{"compound": "Be2 Cl8 K1 Sc1", "space_group": "R3̄, #148", "method": "hybrid DFT (HSE06)", "calculated min. direct gap [eV]": 4.39, "calculated E_gap with SO coupling [eV]": 4.36}
{"compound": "La2PtGa8", "space_group": "P4/mmm", "method": "DFT (r2SCAN)", "R at λ = 450 nm [%]": 68, "R at λ = 550 nm [%]": 68, "R at λ = 633 nm [%]": 64, "R at λ = 650 nm [%]": 63}
{"compound": "C₁₁H₁₂FIN₄O₃", "space_group": "P1, #1", "method": "hybrid DFT (HSE06)", "calculated min. direct gap [eV]": 4.02, "calculated E_gap with SO coupling [eV]": 3.84, "calculated spin-orbit-corrected direct band-gap energy [eV]": 4.01}
{"compound": "Br6 Pt1 Se2", "space_group": "P1̄, #2", "method": "r²SCAN+rVV10", "electron effective mass at 8° from [11̄0] [m0]": 0.22, "me* at 10° from the ab-plane normal [m0]": 1.1, "electron effective mass at 10° from [110] [m0]": 7.5}
{"compound": "Ba5Re3O15F", "space_group": "P63cm", "method": "DFT (r2SCAN)", "electron DOS effective mass [m0]": 11, "CB effective density of states at 300 K [cm⁻³]": 8.7e+20, "CB1–CB2 separation [eV]": 0.00, "hole effective mass mp* [m0]": 13, "hole DOS mass mdh [m0]": 11, "300 K effective density of valence-band states NV [cm⁻³]": 9.3e+20}
{"compound": "Au1 Pt2 Y2", "space_group": "P4/mbm, #127", "method": "DFT (r2SCAN)", "DOS at EF with SOC [per eV per atom]": 0.58}
{"compound": "Ni2 O4 Ti1", "space_group": "Fd3̄m, #227", "method": "r²SCAN+U", "spin splitting between the valence band edges [eV]": 0.77, "opposite-spin conduction band edge above the CBM [eV]": 0.66}
{"compound": "Cu1 O1 S1 Sb1", "space_group": "P4/nmm, #129", "method": "DFT (r2SCAN)", "dE_g/dP [meV/GPa]": 37.3, "calculated volume deformation potential of the band gap aV [eV]": -3.58, "calculated change in the smallest direct energy gap per unit volumetric strain [eV]": -6.04, "bulk modulus (K) [GPa]": 96.1}
{"compound": "Ce1 Fr3 O8 P2", "space_group": "P3̄m1, #164", "method": "hybrid DFT (HSE06)", "calculated min. direct gap [eV]": 4.13}
{"compound": "Ca1 Rh3 Ta2", "space_group": "P4/mmm, #123", "method": "DFT (r2SCAN)", "DOS at EF with SOC [per eV per atom]": 0.88, "cohesive energy with SOC [eV/atom]": 5.94}
{"compound": "Al2 Au1 Pd1 Sr1", "space_group": "P4/nmm, #129", "method": "DFT (r2SCAN)", "4d-projected electron count per Pd site in the occupied bands": 9.4, "Pd 4d-band center vs. EF (occupied states) [eV]": -3.59, "5d-projected electron count per Au site in the occupied bands": 9.6, "Au 5d-band center vs. EF (occupied states) [eV]": -5.39, "3p-projected electron count per Al site in the occupied bands": 2.4, "Al 3p-band center vs. EF (occupied states) [eV]": -2.87}
{"compound": "B6 Ta1 Ti4", "space_group": "Cmmm, #65", "method": "DFT (r2SCAN)", "real relative permittivity (n² − k²) at 633 nm": 4.4, "imaginary permittivity ε″ at 633 nm": 20}
{"compound": "Na2MgPt2O6", "space_group": "C2/m", "method": "DFT (r2SCAN)", "EFG tensor eigenvalue Vzz for Na [×10²¹ V/m²]": -0.68, "Na quadrupolar asymmetry parameter ηQ": 0.45, "magnitude of CQ(Na) [MHz]": 1.71, "Na NQR frequency ν_NQR (highest line) [MHz]": 0.883, "EFG tensor eigenvalue Vzz for Mg [×10²¹ V/m²]": 1.37, "Mg quadrupolar asymmetry parameter ηQ": 0.67}
{"compound": "O12 Pb2 V5", "space_group": "P2/c, #13", "method": "r²SCAN+U", "C44 [GPa]": 40.2, "C55 [GPa]": 52.1, "C66 [GPa]": 39.6, "C15 [GPa]": -23.4, "C25 [GPa]": 1.5, "C35 [GPa]": 28.9}
{"compound": "Au6 Mg2 Sn1", "space_group": "C2/m, #12", "method": "DFT (r2SCAN)", "Au 5d partial density of states at the Fermi level per eV per Au atom": 0.062, "Sn 5s partial density of states at the Fermi level per eV per Sn atom": 0.083, "Sn 5p partial density of states at the Fermi level per eV per Sn atom": 0.45}
{"compound": "Br8 Hg2 Ir1", "space_group": "C2/m, #12", "method": "r²SCAN+rVV10", "hole DOS mass mdh [m0]": 4.1, "300 K effective density of valence-band states NV [cm⁻³]": 2.1e+20, "VB1–VB2 splitting in the spin channel of the VBM [eV]": 0.00}
{"compound": "Ag5 Pd2", "space_group": "C2/m, #12", "method": "DFT (r2SCAN)", "unscreened free-carrier plasma energy ħω_p [eV]": 6.68, "smallest eigenvalue of the unscreened plasma frequency tensor [eV]": 6.05, "−ε′/ε″ (633 nm)": 0.60, "solar absorptance of an opaque sample [%]": 31, "fraction of daylight transmitted by a 10-nm-thick film [%]": 36, "hyperbolic bandwidth [eV]": 0.00}
{"compound": "Sr3Si4", "space_group": "Immm", "method": "DFT (r2SCAN)", "real relative permittivity (n² − k²) at 633 nm": 4.6, "imaginary permittivity ε″ at 633 nm": 5.5}
{"compound": "Al1 As3 Ca3", "space_group": "Pnma, #62", "method": "DFT (r2SCAN)", "3p-projected electron count per Al site in the occupied bands": 2.0, "4s-projected electron count per As site in the occupied bands": 1.7, "occupied As 4s band center relative to the valence band maximum [eV]": -10.12, "4p-projected electron count per As site in the occupied bands": 4.6, "occupied As 4p band center relative to the valence band maximum [eV]": -1.82}
{"compound": "NaNp2F8", "space_group": "C2/m", "method": "r²SCAN+U", "local magnetic moment on Np [μ_B]": 3.01}
{"compound": "Cs1 O19 P5 V3", "space_group": "Cm, #8", "method": "hybrid DFT (HSE06)", "calculated min. direct gap [eV]": 2.58}
{"compound": "V6MnGe", "space_group": "Pm-3", "method": "DFT (r2SCAN)", "average spin moment per V atom including induced moments [μ_B]": 0.35, "average spin moment per Mn atom including induced moments [μ_B]": 2.06}
{"compound": "Ca1 Sn2", "space_group": "R3̄m, #166", "method": "DFT (r2SCAN)", "DOS at EF with SOC [per eV per atom]": 0.17}
{"compound": "Ca4 Mg1 Sr3", "space_group": "P4/mmm, #123", "method": "DFT (r2SCAN)", "ρλ along the worst axis [×10⁻¹⁶ Ω m²]": 21.0}